DFT results

* Y3Sc2In3N8 [Cm], +3% biaxial strain in the (010) plane: GGA-PBEsol E_strained − E_unstrained 25.49 meV per atom, average in-plane stress (tensile positive) 10.31 GPa
* PbSnSTe [R3m], -1% biaxial strain in the (0001) plane: LDA E_strained − E_unstrained 1.496 meV per atom, average in-plane stress (tensile positive) -0.885 GPa
* GeSi13 [R3m], +3.6% biaxial (0001) strain at constant perpendicular cell length: PET-OMat-S (machine-learned potential) E_strained − E_unstrained 33.63 meV per atom, average in-plane stress (tensile positive) 6.722 GPa
* Hf3S5Te5Zr2 [P3m1], (0001) plane strained biaxially by +0.5%: PBE+D3(BJ) E_strained − E_unstrained 0.345 meV per atom, average in-plane stress (tensile positive) 0.581 GPa
* AlAs6Ga5 [R3], (0001) plane strained biaxially by +3.6%: r²SCAN E_strained − E_unstrained 29.88 meV per atom, average in-plane stress (tensile positive) 5.449 GPa
* Ge2N4Si [Cc], -3% [010] uniaxial strain: GGA-PBEsol E_strained − E_unstrained 8.869 meV per atom, axial stress under uniaxial loading (tensile positive) -8.606 GPa
* baddeleyite O2Ti, shear strain of +4.5% between the [001] and [010] directions: CHGNet 0.3.0 (machine-learned potential) E_strained − E_unstrained 1.736 meV per atom, tangential stress 1.251 GPa
* Bi2Te3, atomically thin sheet, +0.5% equibiaxial in-plane strain: GGA-PBE E_strained − E_unstrained 0.326 meV per atom, mean normal membrane stress (tension positive) 0.331 N/m
* CaCd2ZnO4 [Pm], +1.2% shear strain between [010] and [001]: PET-OMat-S (machine-learned potential) E_strained − E_unstrained 0.147 meV per atom, tangential stress 0.242 GPa
* ordered Ge0.75Si0.25 [P3m1], (0001) plane strained biaxially by +0.75%: LDA E_strained − E_unstrained 1.469 meV per atom, average in-plane stress (tensile positive) 1.464 GPa
* Ta2Si [I4/mcm], +2% biaxial strain in the (100) plane, other dimensions held: GGA-PBEsol (remark: doubtful: it includes the strain energy of another functional's geometry) E_strained − E_unstrained -1.810 meV per atom
* cristobalite-like AsBO4, under uniaxial strain of +3% in the [110] direction, other dimensions fixed: PET-OMAD-S+D3(BJ) (machine-learned potential) E_strained − E_unstrained 3.120 meV per atom, axial stress under uniaxial loading (tensile positive) 2.732 GPa
* S4TiTl2Zn [C2/m], shear strain of +3% between the [100] and [010] directions: PET-MAD-S 1.6 (machine-learned potential) E_strained − E_unstrained 1.280 meV per atom, tangential stress 0.617 GPa
* RuPdSi4 [R-3m], +0.5% biaxial strain in the (0001) plane: MACE-MPA-0 (machine-learned potential) (remark: doubtful: it relaxed to a cell whose proportions differ from the given one's by over 8%) E_strained − E_unstrained 0.351 meV per atom, average in-plane stress (tensile positive) 0.748 GPa
* SiGe [Pmma], -1% biaxial strain in the (001) plane: GFN1-xTB (tight binding) E_strained − E_unstrained 1.745 meV per atom, average in-plane stress (tensile positive) -1.213 GPa
* TiMoCN [P3m1], +1% uniaxial strain along [0001]: SevenNet-l3i5 (machine-learned potential) E_strained − E_unstrained 1.548 meV per atom, axial stress under uniaxial loading (tensile positive) 4.738 GPa
* MoN2Zr [P-3m1], +1.5% biaxial (0001) strain at constant perpendicular cell length: SevenNet-0 (machine-learned potential) E_strained − E_unstrained 9.177 meV per atom, average in-plane stress (tensile positive) 8.347 GPa
* B4GaP5 [Cm], (001) plane strained biaxially by -1.2%: PET-OMat-S (machine-learned potential) E_strained − E_unstrained 3.403 meV per atom, average in-plane stress (tensile positive) -3.522 GPa
* Co6FeMn [P4/mmm], (100) plane strained biaxially by +2.4%: MEAM (force field) E_strained − E_unstrained 8.031 meV per atom, average in-plane stress (tensile positive) 4.467 GPa
* NbSi6Ta2 [C222], -1.5% biaxial (001) strain at constant perpendicular cell length: CHGNet 0.3.0 (machine-learned potential) E_strained − E_unstrained 6.669 meV per atom, average in-plane stress (tensile positive) -4.686 GPa
* ordered Sn0.25Si0.75C [P3m1], (0001) plane strained biaxially by +3%: GGA-PBEsol E_strained − E_unstrained 29.56 meV per atom, average in-plane stress (tensile positive) 12.86 GPa
* GdYBr6, sheet, -0.5% biaxial strain in its plane: MACE-MPA-0+D3(BJ) (machine-learned potential) E_strained − E_unstrained 0.153 meV per atom, mean normal membrane stress (tension positive) -0.086 N/m
* rocksalt CaS [Fm-3m], +2% [001] uniaxial strain: B3LYP (remark: doubtful: it includes the strain energy of another functional's geometry) E_strained − E_unstrained 1.088 meV per atom
* Ge2NiRu [Pmn2_1], -3% biaxial (010) strain at constant perpendicular cell length: GGA-PBEsol E_strained − E_unstrained 32.30 meV per atom, average in-plane stress (tensile positive) -13.09 GPa
* BaSrTi2O6 [P4mm], -1.2% uniaxial strain along [100]: RPBE E_strained − E_unstrained 1.087 meV per atom, axial stress under uniaxial loading (tensile positive) -2.164 GPa
* K2CuSb [Cmcm], +1% biaxial strain in the (001) plane: PET-OMAD-S (machine-learned potential) E_strained − E_unstrained 0.645 meV per atom, average in-plane stress (tensile positive) 0.320 GPa
* C, atomically thin sheet, +3% equibiaxial in-plane strain: rVV10 E_strained − E_unstrained 55.96 meV per atom, mean normal membrane stress (tension positive) 10.59 N/m
* CuAu-ordered GaAlN2 [P-4m2], -3% uniaxial strain along [001]: GGA-PBE E_strained − E_unstrained 5.049 meV per atom, axial stress under uniaxial loading (tensile positive) -4.628 GPa
* BiO6Pb2Ta [R-3], +2% [11-20] uniaxial strain: MACE-MPA-0 (machine-learned potential) E_strained − E_unstrained 1.552 meV per atom, axial stress under uniaxial loading (tensile positive) 1.635 GPa
* Cl6Cs4Zn [Im-3m], +1.5% [001] uniaxial strain: PET-OMat-S (machine-learned potential) E_strained − E_unstrained 0.333 meV per atom, axial stress under uniaxial loading (tensile positive) 0.167 GPa
* γ-TiCu [P4/nmm], -3% uniaxial strain along [001]: PET-OMAD-S (machine-learned potential) E_strained − E_unstrained 5.778 meV per atom, axial stress under uniaxial loading (tensile positive) -4.642 GPa
* Hg5S4Te [I-4m2], +3% biaxial strain in the (100) plane: Stillinger-Weber (force field) E_strained − E_unstrained 12.17 meV per atom, average in-plane stress (tensile positive) 2.403 GPa